Calculated properties

Formula, Case, Functional, Cu 3d share of the orbital emptied by vertical ionization [%], O 2p share of the orbital emptied by vertical ionization [%], C 2p share of the orbital emptied by vertical ionization [%], Root-mean-square radius of the orbital emptied by vertical ionization [Å]
gaseous Cu(acac)(PH3), name: (acetylacetonato)(phosphine)copper, ωB97M-V//ωB97X-D3(BJ), 47, 39, 7, 1.8